Computed values

[r2SCAN meta-GGA] La4Zn2N (space group Fd-3m), neutral V_N: vacancy-induced Δμ_tot = -0.52 Bohr magnetons
[r2SCAN meta-GGA] orthorhombic LaLuO3, neutral V_Lu: vacancy-induced Δμ_tot = 1 Bohr magnetons
[r2SCAN meta-GGA] Y3Ag4Al4 (space group Immm), neutral Y vacancy: vacancy-induced Δμ_tot = 0.00 Bohr magnetons
[r2SCAN+rVV10] Ag2MgGeTe4 (space group I-4), neutral Ag vacancy: vacancy-induced Δμ_tot = 0.00 Bohr magnetons